Calculated properties

## O3* → O2* + O* on Ru(10-15) with 2.4 nm⁻² of preadsorbed N,N'-dimethylacetamidinate, 1.69 nm² cell, Me-amd: N,N'-dimethylacetamidinate
rev-vdW-DF2 results
remark: this method missed its lab check on clean surfaces' barriers; no saddle, as the path falls straight to the products; a reactant or product has no intact minimum
apparent activation energy along the proposed path, relative to the reactant in the gas phase: -3.72 eV

## thermal ALD of ZrAl3 on Al-terminated D023-ZrAl3(110) from ZrCl4, then Al(N(CH3)2)3, then H2, doses: 10 Pa for 2 s then 100 Pa for 10 s then 100 Pa for 10 s, with 5 s purges
a mean-field microkinetic model on rev-vdW-DF2 (worse than guessing on published processes) results
remark: this model missed its lab check; saturation is unsure, as dense layers rebuild the surface; self-limited growth, with solid C favoured; the amount may depend on the film's assumed reach
net growth per cycle (GPC) of Al at 400 °C: 14 atoms/nm²
net growth per cycle (GPC) of Zr at 400 °C: 3.9 atoms/nm²

## *HCO → *CH + *O on Mo5Si3(110) (Si-terminated)
optB88-vdW//rev-vdW-DF2 results
remark: not checked against measurements
reaction energy at infinite separation of the adsorbed species: -1.47 eV

## alpha-quartz SiO2 (P3221), C on O's site next to P on Si's site, net spin 1 μB at charge +2 and 2 μB at charge +1, in a metastable form at charge +1
DFT-r2SCAN results
remark: one charge is never the lowest (negative U); it has rearranged away from the named sites; a lower electronic state was found; the pair isn't bound at some charges; one vibration describes it poorly; such values missed their lab check
S (q = +2, from the q = +1 geometry): 69
effective phonon energy ħΩ in charge state +2, along the +2/+1 configuration coordinate: 23 meV
S (q = +1, from the q = +2 geometry): 150
effective phonon energy ħΩ in charge state +1, along the +2/+1 configuration coordinate: 16 meV

## regular Si atom (as a self-trapping site) near the interface of La-doped HfO2/SiO2 on Si(001), 1.6 Å into the amorphous SiO2 from interface 2, the first interface of SiO2 with HfO2, at a site bonded to 4 O
TASK results
remark: one site in one model; shallow levels aren't counted
single stable charge state over the full range of E_F in the Si gap: 0.00 e

## bilayer of WSSe (S-W-Se from the bottom) on WSSe (Se-W-S from the bottom) sliding from AbA BcB to AbA CaC stacking, biaxially strained by +2%, stacking written from the bottom layer up, anion sites capitalized
DFT (LDA) results
remark: not checked against measurements; the LDA lacks long-range dispersion
interlayer binding energy E_b: 12.87 meV/Å²

## bare TiN(100), F atom (bonded to Ti of the surface) of reacted CF (split into C (on N and Ti) and F (on Ti)), coverage 0.86 per nm²
PBEsol ΔSCF on r²SCAN+rVV10 geometries results
remark: its lab check passed, but had no case like this; other products may be lower
F 1s BE (vs. E_F, one-point calibration to experiment): 683.92 eV

## solid Hf(C5Me5)2H2, molecular crystal, P21212, Z = 8 (primitive cell), model packing from the Zr analogue, not an observed structure
rev-vdW-DF2 results
mean Hf-C bond length: 2.496 angstrom
min. intermol. C-H dist.: 2.61 angstrom
shortest intermolecular C···C distance: 3.24 angstrom
shortest intermolecular H···H distance: 2.22 angstrom

## substitutional Si on the Ru site in amorphous Ru46W28N26, mean value over the sites sampled
DFT-r2SCAN results
remark: not checked against measurements; a learned potential made the glass; some hops differ from the host atom's; only 1 site gave a value; sites were chosen for an easy hop of the host's atom
binding energy to a neighboring Ru vacancy (positive = attractive): 0.26 eV
ΔE_a vs Ru self-diffusion, vacancy hop (barrier difference − binding): -1.18 eV

## single adsorbed Al atom on Al(111) surface-alloyed with Ir to 25% of the top layer
transition-state theory on r²SCAN+rVV10 results
remark: not checked against measurements; a lower route may have been missed; a lower site may have been missed; the adatom is metastable, as it's lower once it enters or rearranges the surface; the added element's arrangement is assumed
Γ_ex per path for adatom exchange with a surface atom at 25 °C: 4.3e+10 s⁻¹
Γ_ex per path for adatom exchange with a surface atom at 100 °C: 9.7e+10 s⁻¹

## Ti on Hf's site near the interface of amorphous HfO2 on amorphous InGaZn4O7, 0.7 Å into the amorphous HfO2 from interface 1, at a site bonded to 5 O, Fermi level at the VBM of amorphous InGaZn4O7, against hcp Ti and hcp Hf
DFT-r2SCAN results
remark: one site in one model; not checked against measurements
defect formation energy in charge state 0: 0.87 eV

## amorphous mixed oxide of indium, gallium and zinc in the atomic proportions 1:4:1, O atom (neighbours Ga at 1.83 Å (which has 4 O), Ga at 1.92 Å (5 O), Ga at 1.98 Å (5 O)), no defects, quench #1, broadening = 1 eV, energy calibrated to expt. ZnO peak
r²SCAN with a full core hole results
remark: such values missed their lab check; a learned potential made the glass
O K-edge absorption threshold (taken at a cross-section of 0.25 Mb): 532.46 eV
spectral centroid E_c of the oxygen K-edge absorption in the range 528 to 548 eV: 539.07 eV
O K-edge NEXAFS peak position (1st of 4): 535.1 eV
energy of the 2nd of 4 maxima in the oxygen K-edge X-ray absorption spectrum: 538.4 eV
O K-edge absorption peak energy (3rd of 4 peaks): 542.0 eV
energy of the 4th of 4 peaks in the oxygen K-edge X-ray absorption spectrum: 545.9 eV

## reaction TiCpCl3(g) + Si3H8(g) → TiSi2(s) + CpH(g) + SiCl2(g) + 3 H2(g) + HCl(g)
ωB97M-V with measured sublimation enthalpies and rev-vdW-DF2's formation energy of the solid results
remark: this method missed its lab check
ΔH_298K for the reaction: 1.48 eV

## Ge (Fd-3m, cubic), ordered alloy with In on 1 of 16 Ge sites, electrically neutral F-43m cell of Ge15In, shear loading along [11-2] on (111), fully relaxed apart from the imposed shear
DFT-r2SCAN results
strain normal to the shear plane at 1.4% shear strain: 0.0 %
strain normal to the shear plane at 3.5% shear strain: -0.1 %
strain normal to the shear plane at 7% shear strain: 0.0 %
strain normal to the shear plane at 10.5% shear strain: -0.1 %
strain normal to the shear plane at 14% shear strain: 0.0 %
strain normal to the shear plane at 17.5% shear strain: 0.0 %

## clean AlN(10-10) surface, ordered monolayer of the thiol C11H22S (R-SH → RS* + H*, R = undec-10-enyl, H* on a surface anion), Γ = 2.59 molecules nm⁻², 2/cell
BEEF-vdW on rev-vdW-DF2 geometries results
remark: this kind of calculation missed its lab check; such changes were mostly too negative
vacuum level shift ΔE_vac on coating, excluding band bending: -0.49 eV

## As2Se3 glass, one CO2 molecule, most stable location in one simulation box, center-to-nearest-atom distance in undisturbed glass: 2.81 Å, shortest contact: O···As 3.11 Å
rev-vdW-DF2 on r²SCAN+rVV10 geometries results
remark: not checked against measurements; a learned potential made the glass
insertion energy (from the gas phase, negative when bound): -0.19 eV

## AlH3Cl* dissociating to AlH2Cl* + H* on Al/Cu-terminated η2-CuAl(001) (b < c < a)
r²SCAN+rVV10//rev-vdW-DF2 results
remark: this method puts whole depositions too far uphill
reaction energy at infinite separation of the adsorbed species: 0.36 eV

## rutile GeO2 (P42/mnm), Si on Ge's site next to a vacancy of Ge, charge -2, spin 1, about C1 symmetry, nucleus: O with 1 Si at 1.80 Å and 2 Ge at 1.90 to 1.96 Å, 6.33 Å from the atom with the most spin
r²SCAN on HSE06 geometries results
¹⁷O NQCC: 5.56 MHz
spin-up minus spin-down electron count in the atom's Voronoi cell: 0.131 electrons

## Pt2Si (I4/mmm), free-standing 1.22 nm thick (112) film, 6 atomic layers
DFT-r2SCAN results
remark: not checked against measurements
energy per atom relative to the bulk crystal at 0 K: 0.238 eV/atom
effective surface energy γ_eff at 0 K (excess energy per nominal area): 1.51 J/m^2

## gaseous CrI3, name: chromium triiodide
binary-encounter-Bethe (BEB) theory on G0W0 levels//ωB97X-D3(BJ) results
remark: not checked against measurements
peak total electron-impact ionisation cross-section: 19.7 Å²
incident electron energy at maximum ionization cross section: 58 eV

## β-Si3N4(0001) slab with 6.0 NH2 and 6.0 NH surface sites per nm², reaction Ta-N-H* + Si2Cl6 → Ta-N-Si(SiCl3)Cl2* + HCl (next cycle's ligand exchange; following N-H* + TaCl5 → N-TaCl4* + HCl and then N-TaCl4* + NH3 → N-TaCl3(NH2)* + HCl and then N-TaCl3(NH2)* + NH3 → N-TaCl2(NH2)2* + HCl and then N-TaCl2(NH2)2* + NH3 → N-TaCl(NH2)3* + HCl and then N-TaCl(NH2)3* + NH3 → N-Ta(NH2)4* + HCl; the grafted Ta is bonded to one NH of the surface; SiCl3 = trichlorosilyl), computational cell spanning 1.50 nm^2
transition-state theory on RPBE//r²SCAN+rVV10 results
remark: r2SCAN+rVV10 missed its lab check on barriers; a higher saddle may lie on the way
log10 of the number of barrier crossings per second per free site from the gas at 1 Torr and 300 °C: -8.2
log10 of the number of barrier crossings per second per free site from the gas at 1 Torr and 400 °C: -7.1

## amorphous indium zinc oxide (In:Zn = 5:1 in atomic ratio) with interstitial oxygen, at a site where it relaxes in charge state 0 to a peroxide ion, with O–In bonds of 2.19, 2.20 and 2.64 Å on one O and 2.13 and 2.29 Å on the other
DD-PBE0 results
remark: a learned potential made the glass; not checked against measurements, and a related check on crystals missed; a single hole may be bound too weakly; one site in one model; a lower form of another sort isn't counted
(-/2-) defect level below the bottom of the conduction band: 1.23 eV
(-/2-) defect level above the top of the valence band: 1.30 eV

## amorphous mixed oxide of indium, gallium and zinc in the atomic proportions 1:3:6, O atom (bonded to 1 Ga and 2 Zn; 2.55 Å from the defect) at an O vacancy with one H 2.3 Å away (charge -1; as H on metal; the missing O was bonded to 1 Ga and 3 Zn; the metals nearest to the vacant site are Ga at 1.5 Å, Zn at 1.7 Å, Zn at 1.7 Å, Zn at 2.6 Å and In at 3.4 Å)
DFT-r2SCAN results
remark: such values missed their lab check; a learned potential made the glass; metals trap two of the electrons, and in HSE06 such forms are almost never as stable as charge +1
C_Q (e²qQ/h) of ¹⁷O: 4.94 MHz
quadrupolar asymmetry parameter η_Q: 0.82

## thermal ALD of Cu on Cu(111) from Cu(hfac)(cod), then chd, doses: 10 Pa for 2 s then 100 Pa for 10 s, with 5 s purges, chd: 1,3-cyclohexadiene, cod: 1,5-cyclooctadiene, hfac: hexafluoroacetylacetonate
a mean-field microkinetic model on optB88-vdW//rev-vdW-DF2 (worse than guessing on published processes) results
remark: this model missed its lab check; the precursor already loosens a ligand as it lands; the model has no sink for the precursor's carbon, so any that stays limits growth; no growth of Cu, with solid C favoured; that may be false, as this functional puts deposition too far uphill
net growth per cycle (GPC) of Cu at 300 °C: 0.00 atoms/nm²
net growth per cycle (GPC) of Cu at 400 °C: 0.00 atoms/nm²

## FeCl2(10-14), top Fe atom (originally bonded to 5 Cl) carrying 2 I (the surface has 2 Cl fewer), 1.50 nm² cell
r²SCAN+rVV10 results
Bader charge on Fe: 1.15 e
overall QTAIM (Bader) charge of the ligands: -0.93 e
outward shift of the Fe atom: 0.02 angstrom
d_min(Fe–surface): 2.34 angstrom
number of unbroken bonds between the Fe atom and the surface: 3

## thermal ALD of NiSi on Ni/Si-terminated NiSi(111) from Ni(CH2CHCH2)Cp, then SiH2I2, doses: 10 Pa for 2 s then 100 Pa for 10 s, with 5 s purges
a mean-field microkinetic model on r²SCAN+rVV10//rev-vdW-DF2 (worse than guessing on published processes) results
remark: this model missed its lab check; the model has no sink for the precursor's carbon, so any that stays limits growth; some by-products' volatility is assumed; no growth of NiSi, with solid C favoured; that may be false, as this functional puts deposition too far uphill
net growth per cycle (GPC) of Ni at 200 °C: 0.032 atoms/nm²
net growth per cycle (GPC) of Si at 200 °C: 0.035 atoms/nm²
net growth per cycle (GPC) of Si at 300 °C: 0.049 atoms/nm²

## m-O2Zr, nearest-neighbor Ge(Zr)–Ge(Zr) pair, charge -1, spin 1/2, about C1 symmetry, nucleus: O with 3 Zr at 2.13 to 2.24 Å and 1 Ge at 2.41 Å, 2.41 Å from the atom with the most spin
DFT-HSE06 results
remark: this charge is never the stable one
N_p↑ − N_p↓ in the atom's PAW sphere: 0.061 electrons

## freestanding graphene, one impact of a neutral 25 eV Ne atom, incident along the normal, aimed at a point 0.1 Å from the highest C atom, on a line that passes 0.10 Å from C at the top and 1.36 Å from C at the top, slab at 0 K, depths below the host's highest atom, negative above it
r²SCAN molecular dynamics results
remark: one trajectory, not a mean
instantaneous separation r between the projectile and its nearest neighbour at 51.8 fs: 3.43 angstrom

## bare β-Mo2N(001), ordered monolayer of the amine C4H11N (R-NH2 → RNH2*, R = butyl), 5.54 molecules per nm², 1 per cell
optB88-vdW on rev-vdW-DF2 geometries results
remark: not checked against measurements; r2SCAN+rVV10's magnetism here may be an artefact; noisy by about 0.05 eV
work function of the bare surface: 4.15 eV

## amorphous indium gallium oxide with an atomic In:Ga ratio of 1:5, O atom (bonded to 3 Ga at 1.87 to 1.99 Å), undefected host, quenched structure no. 4
HSE06 on r²SCAN geometries results
remark: such values missed their lab check; a learned potential made the glass
C_Q (e²qQ/h) of ¹⁷O: 3.45 MHz

## 4H polytype of SiC (P6₃mc) with manganese substituted for 6.25% of its silicon atoms (3.0×10²¹ dopants per cm³), periodic supercell, dopant charge state q = 0, k site next to 4 C, undoped r2SCAN cell parameters, site point group 3m, SOC not included
HSE06 on r²SCAN geometries results
remark: not checked against measurements; another form is close in energy, and other methods may prefer it
energy shift on doping of the lowest component of the split valence band maximum in the majority-spin channel: -0.198 eV
spectral weight of the lowest component of the split valence band maximum in the majority-spin channel: 75 %
energy of the second-lowest majority-spin VBM-derived level relative to the undoped VBM: 2.326 eV
majority-spin spectral weight of the second-lowest VBM sublevel: 11 %

## SiH4 adsorbed on the Si-terminated (112) surface of tetragonal WSi2 precovered with Si at 14.5 nm⁻², periodic surface cell of 1.24 square nanometres
r²SCAN+rVV10//rev-vdW-DF2 results
remark: the same calculation in rev-vdW-DF2 missed its lab check on clean surfaces; the surface itself rearranges; the layer rearranges into a lower form than its reference; an adsorbed state may be short-lived; the search may have missed a lower arrangement of the layer
E_ad (negative = bound): -0.48 eV
shift in adsorption energy vs. the clean surface (positive if weaker): -0.25 eV